orthorhombic (Pca2_1) Hf₀.₅Zr₀.₅O₂(111) ferroelectric capacitor with Ru(0001) electrodes at zero bias, 6 cation planes thick, ordered alloy, hcp Ru strained to fit the film, abrupt single-domain model, polarization relative to cubic fluorite, Mo replacing the metal in the top electrode's first plane, P pointing away from the top interface; TASK on r2SCAN+rVV10 geometries (remark: not checked against measurements); through-thickness electric field in the film (positive along P, negative against it): 6.7 MV/cm
Al-site-doped AlSb (F-43m) with 5.4×10²⁰ Zn atoms per cm³ (3.12% of that sublattice), periodically arranged neutral impurities, cell dimensions from r2SCAN+rVV10 for the undoped crystal, no spin-orbit interaction; LAK on r2SCAN geometries (remark: not checked against measurements); valence-band shift ΔEv relative to the undoped crystal, aligned at the host cores: 0.096 eV; unfolded spectral weight of the valence band maximum: 96 %; Zn contribution to the valence band maximum: 1.8 %; EC(doped) − EC(undoped) with the host cores aligned: 0.051 eV; spectral weight retained by the conduction band edge: 99 %; Zn character of the CBM: 0.8 %